Simulation summary

[HSE06 on r²SCAN geometries] amorphous gallium zinc oxide with an atomic Ga:Zn ratio of 5:1, Ga atom (bonded to 5 O; 3.57 Å from the defect) at an O vacancy (charge +2; the missing O was bonded to 3 Ga; nearest metals Ga at 1.8 Å, Ga at 1.9 Å, Ga at 2.6 Å, Ga at 3.2 Å and Ga at 3.3 Å) (remark: such values missed their lab check; a learned potential made the glass; includes a lasting rearrangement of the glass): quadrupole interaction constant C_Q of the ⁷¹Ga nucleus = 15.1 MHz
[r²SCAN with semicore states] amorphous indium gallium oxide with an atomic In:Ga ratio of 1:5, Ga atom (bonded to 5 O at 1.86 to 2.21 Å), quenched, defect-free, sample ID 6 (remark: such values missed their lab check; a learned potential made the glass; the sign means little, as η is near 1): quadrupole interaction constant C_Q of the ⁷¹Ga nucleus = -21.9 MHz
[HSE06 on r²SCAN geometries] amorphous indium gallium zinc oxide with an atomic ratio of In:Ga:Zn = 1:4:1, Ga atom (bonded to 4 O; 2.97 Å from the defect) at an O vacancy (charge +2; the missing O was bonded to 2 Ga and 1 Zn; nearest metals Zn at 2.0 Å, Ga at 2.4 Å, Ga at 3.0 Å, Zn at 3.5 Å and In at 3.6 Å) (remark: such values missed their lab check; a learned potential made the glass; the sign means little, as η is near 1): quadrupole interaction constant C_Q of the ⁷¹Ga nucleus = 20.6 MHz
[r²SCAN with semicore states] amorphous Ga2O3 (a-Ga2O3), Ga atom (bonded to 5 O at 1.86 to 2.04 Å), quenched, defect-free, sample ID 7 (remark: such values missed their lab check; a learned potential made the glass): quadrupole interaction constant C_Q of the ⁷¹Ga nucleus = -29.4 MHz
[r2SCAN] amorphous indium gallium oxide with an atomic In:Ga ratio of 1:2, Ga atom (bonded to 4 O; to 5 O without the defect; 3.93 Å from the defect) at an O vacancy holding one H (charge -1; as H on metal; the missing O was bonded to 3 Ga; nearest metals Ga at 2.0 Å, Ga at 2.0 Å, Ga at 2.6 Å, In at 3.2 Å and Ga at 3.3 Å) (remark: such values missed their lab check; a learned potential made the glass; metals trap two of the electrons, and in HSE06 such forms are almost never as stable as charge +1): quadrupole interaction constant C_Q of the ⁷¹Ga nucleus = -18.6 MHz, asymmetry parameter η of the electric field gradient tensor = 0.15
[r²SCAN with semicore states] amorphous gallium zinc oxide with an atomic Ga:Zn ratio of 2:1, Ga atom (bonded to 4 O at 1.80 to 1.88 Å) (the lower in coupling of 2 such), quenched, defect-free, sample ID 4 (remark: such values missed their lab check; a learned potential made the glass): quadrupole interaction constant C_Q of the ⁷¹Ga nucleus = -12.0 MHz
[HSE06 on r²SCAN geometries] amorphous gallium zinc oxide with an atomic Ga:Zn ratio of 1:1, Ga atom (bonded to 4 O; 3.59 Å from the defect) at interstitial H (charge -1; as a hydroxyl; nearest metals Ga at 2.5 Å, Zn at 2.6 Å, Zn at 2.7 Å, Ga at 2.7 Å and Ga at 3.6 Å) (remark: such values missed their lab check; a learned potential made the glass; metals trap two of the electrons; includes a lasting rearrangement of the glass): quadrupole interaction constant C_Q of the ⁷¹Ga nucleus = -17.1 MHz